First-principles data

- AsGa, Ga antisite on the As site adjacent to a Ga antisite on the As site, charge 0, spin 1, about Cs symmetry, nucleus: As with 4 Ga at 2.45 to 2.47 Å, 3.91 Å from the atom with the most spin: r²SCAN on HSE06 geometries (remark: the ground state is unsure; the isotropic part lacks core polarization; in a test radical the isotropic part was over 25% off the all-electron value) A_iso(⁷⁵As) 45.8 MHz, ⁷⁵As anisotropic hyperfine constant b (A∥ = a + 2b) -10.7 MHz